First-principles data

AgGaSe2 (space group Pmn21)
functional: PET-OMat-S (machine-learned potential)
energy relative to the I-42d order: 72.95 meV/atom